Simulation summary

At the HSE06 on r2SCAN+rVV10 geometries level, an O-site vacancy at the (110)-plane 180° domain wall in Pca2₁ orthorhombic Hf0.5Zr0.5O2 (with the tetragonal pattern reversed and the polar layers in register, cations ordered in planes that alternate along c, charge +2, defect at (0.25, 0.75, 0.25) of the non-polar parent's cell, 3-fold O site, one defect per 74 Å² of wall, wall moving with oxygen crossing the cation plane) (remark: not checked against measurements; depends on the cell's width) shows a barrier for the same area of wall without the defect of 0.283 eV.